Simulation summary

beta-Ga2O3 in C2/m, monoclinic, Be on the Ga site paired with Al on the Ga site, charge +1, spin 1, on the Ga site with 4 O at a mean 1.84 Å and the Ga site with 6 O at a mean 2.00 Å, about C1 symmetry, nucleus: O with 3 Ga at 1.87 to 1.98 Å, 4.65 Å from the atom with the most spin
functional: HSE
principal ¹⁷O hyperfine value (smallest in size): -5.89 MHz
principal ¹⁷O hyperfine value (middle in size): -5.95 MHz
principal ¹⁷O hyperfine value (largest in size): -60.1 MHz
core-polarization part of the isotropic ¹⁷O hyperfine coupling: 15.4 MHz

RuCp2 adsorbed on β-Si3N4(0001) with 6.0 Si-H and 6.0 NH per nm², coverage 0.67 per nm², intact
functional: r2SCAN+rVV10
deformation energy of the surface: 0.02 eV
deformation energy of the adsorbate: 0.01 eV
interaction energy of the deformed adsorbate and surface: -0.64 eV
nonlocal dispersion term of the adsorption energy: -0.45 eV

wurtzite AlN in P6_3mc, hexagonal, N vacancy paired with Ga on the Al site, q = -2, S = 1/2, approximate Cs symmetry
functional: PBEsol on HSE06 geometries
net spin on all the Al atoms: 0.65 electrons
net spin on all the Ga atoms: 0.05 electrons
net spin on all the N atoms: 0.30 electrons

(Se_S–V_S) pair, both in one S plane, in free-standing trigonal-prismatic (2H) monolayer WS2
functional: HSE
remark: such sites, shapes and spins missed their lab check
net spin moment (charge 0): 0.0 μB
distance from the Se atom to its nearest neighbour, W (charge 0): 2.51 Å
Bader charge of the Se atom (charge 0): -0.54 e
net spin moment (charge -1): 1 μB
distance from the Se atom to its nearest neighbour, W (charge -1): 2.52 Å
Bader charge of the Se atom (charge -1): -0.57 e

the reaction HCOOH* → HCO* + OH* on Rh(111) precovered with 1.3 hfac per nm², 1.57 nm² cell, hfac: hexafluoroacetylacetonate
functional: optB88-vdW//rev-vdW-DF2
remark: not checked against measurements
reaction energy (each species adsorbed separately): -0.05 eV

In-Ga-Zn oxide (amorphous, 1:2:1 metal atomic ratio), O atom (bonded to 3 Ga at 1.80 to 1.97 Å), quenched structure 8, no defects
functional: HSE06 on r2SCAN geometries
remark: such values missed their lab check; a learned potential made the glass
quadrupole coupling C_Q of ¹⁷O: 5.91 MHz

the reactant complex of the gas-phase protolysis RhCl3 + PH3 → Rh(PH2)Cl2 + HCl, singlet
functional: PW6B95-D3(BJ)//ωB97X-D3(BJ)
remark: not checked against measurements; a ground state's spin is unsure
enthalpy at 298 K relative to the separated reactants: -179.3 kJ/mol

AlOs in Pm-3m, cubic, Ti on the Al site
functional: optB86b-vdW on r2SCAN geometries
remark: not checked against measurements
solution energy (against bulk Ti and bulk Al): -0.93 eV

the gas-phase dissociative ionization e⁻ + Zr(NCO)(NMe2)3 → Zr(NCO)(NMe2)2⁺ + NMe2 + 2 e⁻
functional: ωB97M-V//ωB97X-D3(BJ)
remark: not checked against measurements
thermochemical threshold energy at 0 K: 9.72 eV

elementary step cyclo[C(CH2)CHCHCHCH]* → cyclo[C(CH)CHCHCHCH]* + H* on the Ir(100) surface
functional: harmonic transition-state theory on rev-vdW-DF2
remark: this method missed its lab check on barriers
log10 of the forward rate constant in s⁻¹ (200 °C): 6.2
log10 of the forward rate constant in s⁻¹ (300 °C): 7.4
log10 of the forward rate constant in s⁻¹ (400 °C): 8.2
log10 of the backward rate constant in s⁻¹ (300 °C, per site at unit coverages): 7.0
log10 of the reaction probability per collision from the gas (300 °C): 0.0

the gas-phase abstraction Sc(N(CH3)2)3 + H → Sc(CH3NCH2)(N(CH3)2)2 + H2
functional: transition-state theory with Eckart tunneling on PW6B95-D3(BJ)//ωB97X-D3(BJ)
remark: not checked against measurements; in ωB97M-V at 300 °C it's limited by collisions, so only an upper bound; overstated, as the saddle lies below the reactants
log10 of the rate constant in cm³ molecule⁻¹ s⁻¹ (100 °C, high-pressure limit): -8.7
log10 of the rate constant in cm³ molecule⁻¹ s⁻¹ (200 °C, high-pressure limit): -8.6
log10 of the rate constant in cm³ molecule⁻¹ s⁻¹ (300 °C, high-pressure limit): -8.6
log10 of the rate constant in cm³ molecule⁻¹ s⁻¹ (400 °C, high-pressure limit): -8.6

wet-etch reaction in which aqueous F⁻ breaks the Si-Si bond of silicon modeled as a SiH2(SiH3)-SiH3 cluster, associative pathway, 6 additional explicit waters, etchant concentration 1 mol/L
functional: B3LYP-D4/C-PCM
remark: this method missed its lab check
Gibbs energy rise at 25 °C (between the two points that set ωB97M-V's barrier): 118.7 kJ/mol